Simulation summary

DFT-r2SCAN run on Nb₂GaAl₃ (R-3m), in the unit cell of Hf₂GaAl₃ finished: N(E) within ~0.2 eV of EF = 0.607 states/eV per atom
DFT-HSE06 run on Mo₈CrW (P-1) finished: N(E) within ~0.2 eV of EF = 0.461 states/eV per atom
DFT-HSE06 run on SnSi₂CGe₂ (Imm2) finished: N(E) within ~0.2 eV of EF = 0.093 states/eV per atom
r²SCAN+D3(BJ) run on Y₅C (R-3m), in the unit cell of La₅C finished: N(E) within ~0.2 eV of EF = 1.311 states/eV per atom
DFT-r2SCAN run on Ba₂Sb (I4/mmm), -1% [110] uniaxial strain (remark: doubtful) finished: N(E) within ~0.2 eV of EF = 0.462 states/eV per atom
DFT-r2SCAN run on ScHfZnCd (P4mm), on the lattice of ScHfZnIn finished: N(E) within ~0.2 eV of EF = 0.673 states/eV per atom, average vF = 3.612 10⁵ m/s, intraband plasma frequency ωp (isotropic average) = 3.736 eV, in-plane Drude plasma frequency = 3.652 eV, Drude plasma energy ħω_p along the c axis = 3.899 eV, ρ0λ averaged over transport directions = 16.48 10⁻¹⁶ Ω m²
BLYP run on HfSiC2 (Pmn21) finished: N(E) within ~0.2 eV of EF = 0.158 states/eV per atom
DFT-PBEsol run on CaCu₂Sn₂ (C2/m), in the unit cell of SrCu₂Sn₂ finished: N(E) within ~0.2 eV of EF = 0.387 states/eV per atom
HSE12s run on W2AlC (P63/mmc), -1.5% biaxial strain in the (10-10) plane finished: N(E) within ~0.2 eV of EF = 0.432 states/eV per atom, strain energy Es = 8.202 meV/atom, mean in-plane stress σ∥ (positive = tensile) = -7.115 GPa
DFT-r2SCAN run on FeCd₂Ag (P4/mmm), +3% equibiaxial strain in (001) finished: N(E) within ~0.2 eV of EF = 0.458 states/eV per atom, average vF = 6.538 10⁵ m/s, spin polarization near EF = -39.60 %, maximum atom-resolved spin moment = 3.053 μB, strain energy Es = 3.675 meV/atom, mean in-plane stress σ∥ (positive = tensile) = 1.541 GPa
MS-B86bl run on Ti2WAl5 (Pmm2) finished: N(E) within ~0.2 eV of EF = 0.540 states/eV per atom
DFT-HSE06 run on Ag₂AuIn (P4/mmm) finished: N(E) within ~0.2 eV of EF = 0.224 states/eV per atom, average vF = 14.26 10⁵ m/s, arithmetic mean of the Voigt and Reuss shear moduli = 18.06 GPa, aggregate Young's modulus Y (VRH) = 50.95 GPa, elastic tensor component C11 = 107.7 GPa, elastic tensor component C12 = 101.5 GPa
LDA (VWN) run on VRu₃ (Pm-3m) finished: N(E) within ~0.2 eV of EF = 1.171 states/eV per atom, average vF = 4.297 10⁵ m/s
rSCAN run on Nb₃Pd (Pm-3n) finished: N(E) within ~0.2 eV of EF = 1.123 states/eV per atom
DFT-r2SCAN run on NbZr₂TiN₄ (Pmm2) finished: N(E) within ~0.2 eV of EF = 0.360 states/eV per atom
OFR2 run on PdRhIn₂ (Fm-3m), in the unit cell of PdNiIn₂ finished: N(E) within ~0.2 eV of EF = 0.508 states/eV per atom, average vF = 6.801 10⁵ m/s